Simulation summary

Calculations on a C atom (in C8H17CoN2; bonded to 2 N and C) of the adsorbed product of the step O-H* + Co(iPr-amd)2 → O-Co(iPr-amd)* + HiPr-amd (iPr-amd = N,N'-diisopropylacetamidinato) on (101)-oriented α-cristobalite SiO₂ with a single-silanol surface concentration of 4.9 × 10¹⁴ cm⁻² (surface concentration Γ = 0.61 nm⁻²) with PBEsol ΔSCF on r2SCAN+rVV10 geometries (remark: not checked against measurements; the product may have lower forms; less sure, as electrons probably drifted into a level that the hole pulls down) yield a core-level C 1s binding-energy shift (relative to C bonded to 4 H in gaseous CH4) of 1.07 eV.